Simulation summary

crystal, symmetry, method, result
MgTiNi2Bi2, R3m, r2SCAN, V/N 19.0 Å^3/atom
ordered SiSe₁.₂S₀.₈, "I-4, no. 82", r2SCAN, V/N 36.2 Å^3/atom
FeNiSi₂, "P2₁, no. 4", r2SCAN, calculated energy band gap 0.00 eV
(101)-oriented As₅HfTa₄ surface, "I4₁, no. 80", r2SCAN+rVV10, E_surf 2.15 J/m²